tetragonal SnLa2O [#129] | SOGGA | DOS near EF (about ±0.2 eV) 0.267 states/eV per atom
(110)-oriented tetragonal La2Mg surface [#123], 7.9 Å thick layer | SG4 | DOS near EF (about ±0.2 eV) 1.341 states/eV per atom
tetragonal Ni2TbSi2 [#139] | hybrid DFT (HSE06) | DOS near EF (about ±0.2 eV) 0.974 states/eV per atom | spin polarization near the Fermi level -61.60 % | max. atomic spin moment ms 6.236 Bohr magnetons
SrMg3La2 [P4/mmm], (110) surface, 5.6 Å film | hybrid DFT (HSE06) (remark: doubtful) | DOS near EF (about ±0.2 eV) 0.495 states/eV per atom
(101)-oriented tetragonal AuNb8 surface [#139], 6.4 Å thick layer | DFT (r2SCAN) | DOS near EF (about ±0.2 eV) 1.030 states/eV per atom
(010)-oriented orthorhombic Pd3Pt4 surface [#71], 7.8 Å thick layer | DFT-PBEsol | DOS near EF (about ±0.2 eV) 1.799 states/eV per atom
(100)-oriented tetragonal InNbTa surface [#107], 3.5 Å thick layer | hybrid DFT (HSE06) | DOS near EF (about ±0.2 eV) 0.862 states/eV per atom
MnFeSi [P-62m], (10-10) surface, 5.5 Å film | HSEsol | DOS near EF (about ±0.2 eV) 0.246 states/eV per atom | spin polarization near the Fermi level 21.86 % | max. atomic spin moment ms 3.809 Bohr magnetons
(10-11)-oriented rhombohedral Zn2Cu2PdTi2 surface [#166], 3.6 Å thick layer | HISS | DOS near EF (about ±0.2 eV) 0.370 states/eV per atom | spin polarization near the Fermi level -6.69 % | max. atomic spin moment ms 1.181 Bohr magnetons
(11-20)-oriented hexagonal CoIrNb surface [#194], 8.4 Å thick layer | DFT (LDA) | DOS near EF (about ±0.2 eV) 0.906 states/eV per atom
Pd [Fm-3m], (311) surface, 3.5 Å film | DFT (r2SCAN) | DOS near EF (about ±0.2 eV) 1.940 states/eV per atom
rhombohedral Ti2MgC [#160] | v2-sregTM | DOS near EF (about ±0.2 eV) 0.678 states/eV per atom | average band velocity magnitude at EF 2.857 10⁵ m/s
RhNi3Al4 [P4/mmm], (110) surface, 4.1 Å film | r²SCAN+rVV10 (remark: doubtful) | DOS near EF (about ±0.2 eV) 0.674 states/eV per atom
(100)-oriented orthorhombic Co5Ta surface [#65], 5.3 Å thick layer | r²SCAN+rVV10 | DOS near EF (about ±0.2 eV) 0.761 states/eV per atom | spin polarization near the Fermi level -30.44 % | max. atomic spin moment ms 1.981 Bohr magnetons
(110)-oriented tetragonal Ag8Sc surface [#139], 12.2 Å thick layer | DFT (r2SCAN) | DOS near EF (about ±0.2 eV) 0.451 states/eV per atom
(110)-oriented tetragonal Ga3Ti2 surface [#83], 8.8 Å thick layer | DFT-PBEsol | DOS near EF (about ±0.2 eV) 0.904 states/eV per atom